tetragonal ordered GaP<sub>0.2</sub>Sb<sub>0.8</sub> (space group I-4, #82) | PBEsol | volume: 26.6 Å³/atom
tetragonal ordered Ga<sub>0.5</sub>Al<sub>0.5</sub>N (space group P4/mmm, #123), biaxial ε<sub>∥</sub> = +0.8%, (001) plane | PBEsol | volume: 9.0 Å³/atom